First-principles data

Co (space group P63/mmc, #194), Ag replacing Co at the 1/3⟨11-20⟩(0001) edge dislocation, Burgers vector 1/3⟨11-20⟩, line along ⟨1-100⟩, glide plane (0001), one defect per 8.7 Å of line by RPBE -> distance from Ag to its nearest atom (at the core) 2.55 Å, Löwdin charge of Ag (at the core) 0.32 e, Hirshfeld moment of Ag (at the core) 0.01 μB, distance of its best site from the core's centre 3.1 Å, excess Voronoi volume of its best site in the clean core 6.3 %